Simulation summary

compound; case; theory; remark; lowest-energy charge state over the entire GaN bandgap [e]
Ga substituting for Si near the SiO2/GaN interfaces on both polar faces; GaN(0001)/a-SiO2, Ga face, interface 1, 2.5 Å into a-SiO2, site coordinated by 4 O; r2SCAN; "one site in one model; shallow levels aren't counted"; -1
Mg on Ga's site with added H near the interface of Si3N4 on the polar faces of GaN; interface 1 (Si3N4 on Ga-polar GaN(0001)), 5.9 Å into the GaN; r2SCAN; "one site in one model; shallow levels aren't counted"; 0.00
Ga replacing Al near the interface between an Al2O3 overlayer and GaN(0001); GaN(0001)/a-Al2O3, Ga face, interface 1, 1.7 Å into a-Al2O3, site coordinated by 5 O; HSE06; "one site in one model; shallow levels aren't counted; includes a wider rearrangement of the stack"; 0.00
Al on Ga's site near the interface of pseudomorphic Al0.25Ga0.75N on GaN(0001); 1.0 Å into the GaN from interface 1, the Ga face, (0001), of GaN against Al0.25Ga0.75N, at a site bonded to 4 N; TASK; "one site in one model; shallow levels aren't counted"; 0.00